Calculated properties

Y3Al5O12 garnet, Bi(Y) defect; HSE06 hybrid DFT; zero-phonon line (ZPL) for electron capture at q = +1 4.88 eV; structural relaxation energy after a defect of charge +1 captures an electron 0.93 eV; ⟨ħω⟩ (e⁻ capture, initial q = +1) 76 meV; Huang–Rhys factor (lower bound) for electron capture in the +1 charge state 12.3; classical CC-diagram barrier to nonradiative electron trapping by a defect of charge +1 4.17 eV; vertical emission energy for radiative electron capture by the +1 state 3.95 eV
Al- and Mo-codoped o-Hf0.5Zr0.5O2 (Pca2₁), Al at 12.5% and Mo at 6.25% of the cation sublattice, stress-free, one quasi-random Hf13Zr13Al4Mo2O64 cell, single domain, axis 1 the long one and 3 along the polarization as counted from fluorite; DFT-LDA (remark: not checked against measurements); e33 -2.53 C m⁻²; e31 -2.66 C m⁻²; e32 -2.61 C m⁻²; e15 -0.58 C m⁻²; e24 0.72 C m⁻²